First-principles data

* C3H9ISn (No. 11), at 1.5 GPa: LDA volume 10.6 Å³ per atom
* NiSb2W (No. 194): MACE-MPA-0 (machine-learned potential) E_f 0.25 eV atom⁻¹
* AlHfSc (No. 194): MACE-MPA-0 (machine-learned potential) C44 64.26 GPa, Hill-averaged Poisson ratio 0.239, v_L (polycrystal) 4.788 km s⁻¹, transverse elastic wave velocity in the polycrystal 2.804 km s⁻¹, Debye temperature from elastic constants 338.9 K
* AgCr2S4 (No. 227), FM configuration: LDA (VWN) net magnetic moment μ 0.72 μB/atom
* Y2Ga2Sn2N (I4/mmm): r2SCAN volume 21.5 Å³ per atom
* CeCoGeH (No. 129), -2.4% equibiaxial strain in (110): r2SCAN strain energy 12.56 meV per atom, average in-plane stress (tensile positive) -5.543 GPa
* bismuth oxyfluoride (No. 156): r²SCAN+D3(BJ) conduction-band effective mass 1.50 mₑ
* C6H21GaN3P (No. 9): LDA conduction-band effective mass 0.91 mₑ
* cubic perovskite TlNiF3 (Pm-3m), +2% biaxial strain in the (110) plane: HSE06 density ρ 7.439 g cm⁻³, average nearest-neighbor distance ⟨d_NN⟩ 2.231 Å, min. Ni–1NN distance 2.063 Å, maximum first-shell bond length around nickel 2.100 Å, relative change in the (110) interplanar spacing -1.627 %
* Br6GeSr (No. 225): rev-vdW-DF2 E_f -1.06 eV atom⁻¹
* Sn2TiSSe5 (P3m1): r²SCAN+rVV10 (remark: doubtful) conduction-band effective mass 0.39 mₑ
* germanium tetraiodide (No. 15): HSE06+BSE binding energy E_b of the lowest-energy direct exciton 1.370 eV, E_opt (first bright exciton) 2.118 eV
* CsO4RbRe (No. 82): r2SCAN C44 0.41 GPa, Hill-averaged Poisson ratio 0.444
* In2Se (Pn-3m): PBEsol theoretical bandgap 0.00 eV
* AgCu5 (No. 10): r2SCAN D(E) averaged from about 0.2 eV below to about 0.2 eV above E_F 0.267 states/eV per atom, Hill shear modulus 44.17 GPa, Hill-averaged Young's modulus 120.5 GPa, Hill-averaged Poisson ratio 0.364, v_L (polycrystal) 4.682 km s⁻¹, transverse elastic wave velocity in the polycrystal 2.164 km s⁻¹
* CoH6LiNa2 (No. 225): HSE06 theoretical direct gap E_g,dir 4.604 eV